Calculated properties

Within PBEsol, MnFePt6 (P4/mmm, #123) is found to have an electronic density of states near the Fermi level (within about 0.2 eV) of 0.848 states/eV per atom, a spin polarization around the Fermi energy of 2.45 % and a highest spin moment of any atom of 3.768 μB. Within r²SCAN, InCu2Sb (P-6m2, #187) is found to have an electronic density of states near the Fermi level (within about 0.2 eV) of 0.300 states/eV per atom and a ⟨v_F⟩ of 10.03 10⁵ m/s. Within r²SCAN, Ni3Ag3Al2 (Pmm2) (+2% biaxial strain in the (001) plane) is found to have an electronic density of states near the Fermi level (within about 0.2 eV) of 0.544 states/eV per atom. Within WC, alpha-lanthanum dicarbide (uniaxial strain ε = +1.6% along [001]) is found to have an electronic density of states near the Fermi level (within about 0.2 eV) of 0.335 states/eV per atom, a ⟨v_F⟩ of 7.463 10⁵ m/s, an elastic strain energy of 4.800 meV per atom and a uniaxial stress (+ tensile, − compressive) of 5.613 GPa. Co2PtSi6 (Immm, #71) was studied in PBE, where its electronic density of states near the Fermi level (within about 0.2 eV) equals 0.301 states/eV per atom. Within LDA, Mn5FeSn2 (Amm2) is found to have an electronic density of states near the Fermi level (within about 0.2 eV) of 1.116 states/eV per atom, a spin polarization around the Fermi energy of -45.73 % and a highest spin moment of any atom of 2.935 μB. Experiment gives unstrained HgS (cinnabar, P3121) a transverse speed of sound of 1.27 km/s. Within revPBE, rock-salt HgS (Fm-3m) (on the lattice of CdS) is found to have an electronic density of states near the Fermi level (within about 0.2 eV) of 0.394 states/eV per atom, a ⟨v_F⟩ of 4.810 10⁵ m/s, a G_Hill of 24.08 GPa, a polycrystalline Young's modulus (Hill) of 65.98 GPa, an elastic constant C44 of 21.43 GPa and a polycrystalline transverse sound velocity of 1.622 km s⁻¹. AgSbSe2 (P4/mmm) was studied in LDA, where its electronic density of states near the Fermi level (within about 0.2 eV) equals 0.296 states/eV per atom. Ni3Sn2Sb2 (Cm) (-1% biaxial strain in the (001) plane) was studied in PBE, where its electronic density of states near the Fermi level (within about 0.2 eV) equals 0.396 states/eV per atom. Ac2ZnSn (Fm-3m, #225) was studied in LDA, where its electronic density of states near the Fermi level (within about 0.2 eV) equals 0.866 states/eV per atom and its ⟨v_F⟩ equals 3.740 10⁵ m/s. Within PBE, CaPd5 (P6/mmm, #191) (sheared by +2.25% between the [11-20] and [0001] axes) is found to have an electronic density of states near the Fermi level (within about 0.2 eV) of 0.850 states/eV per atom. CoNiCu2 (Pmm2, #25) (uniaxial strain ε = +1% along [001]) was studied in PBEsol, where its electronic density of states near the Fermi level (within about 0.2 eV) equals 1.070 states/eV per atom, its ⟨v_F⟩ equals 2.451 10⁵ m/s, its spin polarization around the Fermi energy equals -63.10 % and its highest spin moment of any atom equals 1.664 μB. Within PBE, YNbPdZn (Pm) is found to have an electronic density of states near the Fermi level (within about 0.2 eV) of 1.010 states/eV per atom and a ⟨v_F⟩ of 1.790 10⁵ m/s. Al2SbF (P-6m2, #187) (in the Ga2SbF lattice) was studied in r2SCAN+rVV10, where its electronic density of states near the Fermi level (within about 0.2 eV) equals 0.496 states/eV per atom. Within r²SCAN, Ti2CN (Pmm2) (+2.4% biaxial strain in the (100) plane, other dimensions held) is found to have an electronic density of states near the Fermi level (within about 0.2 eV) of 0.651 states/eV per atom, a ⟨v_F⟩ of 2.367 10⁵ m/s, an elastic strain energy of 20.21 meV per atom and an avg. in-plane stress (+ = tension) of 12.63 GPa. Within PBEsol, In3GaSe4 (Cmmm, #65) (uniaxial strain ε = -1.5% along [001]) is found to have an electronic density of states near the Fermi level (within about 0.2 eV) of 0.395 states/eV per atom, an elastic strain energy of 0.775 meV per atom and a uniaxial stress (+ tensile, − compressive) of -0.786 GPa. Within PBE, NiAs-type molybdenum mononitride is found to have an electronic density of states near the Fermi level (within about 0.2 eV) of 0.456 states/eV per atom and a ⟨v_F⟩ of 7.070 10⁵ m/s. Within PBE, Sr2ZrFeO6 (Fm-3m, #225) is found to have an electronic density of states near the Fermi level (within about 0.2 eV) of 0.364 states/eV per atom, a spin polarization around the Fermi energy of -99.98 % and a highest spin moment of any atom of 1.605 μB. Ti2TaMoSi4 (Pmm2, #25) (under biaxial strain of -0.75% in the (001) plane) was studied in WC, where its electronic density of states near the Fermi level (within about 0.2 eV) equals 0.457 states/eV per atom. Within PBEsol, MnPdNi6 (P4/mmm, #123) is found to have an electronic density of states near the Fermi level (within about 0.2 eV) of 1.452 states/eV per atom, a spin polarization around the Fermi energy of -33.21 % and a highest spin moment of any atom of 3.046 μB. Within PBE, TiVSi2 (Pmm2) is found to have an electronic density of states near the Fermi level (within about 0.2 eV) of 0.588 states/eV per atom and a ⟨v_F⟩ of 4.457 10⁵ m/s. Within PBE, Hf2GeSiTe2 (P-4m2, #115) (remark: doubtful) is found to have an electronic density of states near the Fermi level (within about 0.2 eV) of 0.088 states/eV per atom. Within PBEsol, Co2ZrSi6 (P-3m1, #164) (under biaxial strain of +2% in the (11-20) plane) is found to have an electronic density of states near the Fermi level (within about 0.2 eV) of 0.300 states/eV per atom, an elastic strain energy of 9.291 meV per atom and an avg. in-plane stress (+ = tension) of 5.010 GPa. Within PBEsol, Mn2Ir3Au3 (P-4m2) (on the lattice of Mn2Co3Au3) is found to have an electronic density of states near the Fermi level (within about 0.2 eV) of 0.788 states/eV per atom, a spin polarization around the Fermi energy of 45.96 % and a highest spin moment of any atom of 3.548 μB.